Calculated properties

Task: estimate the r2SCAN result for monoclinic KInSiGeO6 in No. 5.
Answer: atomic volume 12.9 Å³/atom

Task: estimate the r2SCAN result for tetragonal WFe2Ni in No. 123.
Answer: atomic volume 11.9 Å³/atom